formula  space group  system  method  remark  formation energy [eV]
ordered Cd0.5Mg0.5S  #156  neutral Cd vacancy, vs. pure elements, 36 atoms/cell  PET-OMat-S (machine-learned potential)  -  4.02
galena (PbS)  Fm-3m  neutral Pb vacancy, 32-atom cell, S-rich  PBEsol  -  1.25
YNbO4  P21  neutral Nb vacancy, 24-atom cell, from the pure elements  SCAN  doubtful: it includes the strain energy of another functional's geometry  15.30
Ag5Pb2O6  #162  neutral Pb-on-Ag antisite defect (6-fold site), vs. pure elements, 26 atoms/cell  PBE  -  0.03
WSiC2  R3m  neutral C vacancy (3-fold site), 28-atom cell, from the pure elements  PET-MAD-S 1.6 (machine-learned potential)  -  2.00
monoclinic sodium hydroxide  #11  neutral interstitial F atom, vs. pure elements, 24 atoms/cell  PBE+D3(BJ)  doubtful: it includes the strain energy of another functional's geometry  -1.62
ordered Ge1.5Si1.5N4  #146  neutral N self-interstitial, vs. pure elements, 28 atoms/cell  PBE+D3  doubtful: it includes the strain energy of another functional's geometry  3.91
ordered Ge0.25Si0.75O2  #12  neutral O vacancy (site 1 of 3), vs. pure elements, 36 atoms/cell  PBEsol  -  5.40
Cu4NH  #111  neutral interstitial Li atom, in-plane strain: +1.2% biaxial, plane: (001), cell size: 24 atoms, μ_i = μ_i(pure element)  PBEsol  -  -0.60
FeTaS4  #187  neutral Fe vacancy, vs. pure elements, 24 atoms/cell  PBE+D3(BJ)  doubtful  0.94
Ge3Si13  Pm  neutral Ge-on-Si antisite (site 12 of 13), 32-atom cell, Si-rich  PBE  -  -0.04
Sr4MgZnN4  #65  neutral N vacancy (next to 1 Mg), vs. pure elements, 30 atoms/cell  r²SCAN  -  1.78
FeSi-type RuSi  P213  neutral Ru-on-Si antisite, 32-atom cell, Si-rich  SevenNet-0 (machine-learned potential)  -  3.41
B31 rhodium germanide  -  neutral Ge vacancy, supercell of 32 atoms, under germanium-rich conditions  PET-OMat-S (machine-learned potential)  -  2.65
GaAlPSb  #8  neutral Al-on-Ga antisite defect, biaxially strained by -1.5% in the (10-10) plane (ordered-cell indices), supercell of 36 atoms, chemical potentials of the pure elements  SevenNet-l3i5+D3(BJ) (machine-learned potential)  -  0.04
PtS  P42/mmc  neutral Cu interstitial, under -1% of biaxial strain in the (001) plane, 32-atom cell, Pt-rich  SevenNet-l3i5 (machine-learned potential)  -  0.64
ordered Sn0.5Ge0.5O2  #65  neutral O vacancy (next to 1 Ge and 2 Sn), vs. pure elements, 24 atoms/cell  PBE+D3(BJ)  -  3.84
YScSi2O7  #5  neutral O self-interstitial, vs. pure elements, 33 atoms/cell  PBEsol  -  1.59
NbSiC2  #186  neutral interstitial H atom, vs. pure elements, 32 atoms/cell  r²SCAN  doubtful: it includes the strain energy of another functional's geometry  -0.16
In3GaN3As  #156  neutral N vacancy (next to 4 In), vs. pure elements, 32 atoms/cell  PBEsol  -  0.37
V4GeS8  I-4m2  neutral S vacancy (4-fold site), 26-atom cell, from the pure elements  PBE  -  1.61
AuCuSn2  P-6m2  neutral Cu-on-Au antisite, 32-atom cell, from the pure elements  r²SCAN  -  0.41
D019 MoRh3  P63/mmc  neutral Mo vacancy, 24-atom cell, Mo-rich  PET-MAD-S 1.6 (machine-learned potential)  -  2.68
ordered CdS0.2Te0.8  #8  neutral Cd vacancy (site 2 of 5), vs. pure elements, 30 atoms/cell  r²SCAN  -  3.18
Sn2GeSi9  #157  neutral Ge self-interstitial, vs. pure elements, 36 atoms/cell  PBEsol  doubtful  2.17
ordered Hf0.8Ti0.2N  #12  neutral N vacancy (next to 6 Hf), vs. pure elements, 30 atoms/cell  PBEsol  doubtful  3.74
Sn5SiGe6  P31m  neutral Ge vacancy (site 1 of 3), 36-atom cell, from the pure elements  PBE+rVV10L  doubtful: it includes the strain energy of another functional's geometry  1.64
ordered Ge0.5Si2.5N4  #166  neutral interstitial H atom, vs. pure elements, 28 atoms/cell  r²SCAN  doubtful: it includes the strain energy of another functional's geometry  3.65
HfZrSe2Te2  #156  neutral Se vacancy (next to 3 Zr), vs. pure elements, 24 atoms/cell  PET-MAD-S 1.6 (machine-learned potential)  doubtful: it includes the strain energy of another functional's geometry  3.67
VSeS  #187  neutral S vacancy (site 1 of 2), vs. pure elements, 36 atoms/cell  r2SCAN+rVV10  doubtful: it includes the strain energy of another functional's geometry  2.15
Mg2InGa3O8  #166  neutral O vacancy (next to 2 Ga, 1 In and 1 Mg), vs. pure elements, 28 atoms/cell  SevenNet-0 (machine-learned potential)  -  5.10
CsPb2Br5  #140  neutral Cs vacancy, vs. pure elements, 32 atoms/cell  PET-MAD-S 1.6+D3(BJ) (machine-learned potential)  -  4.46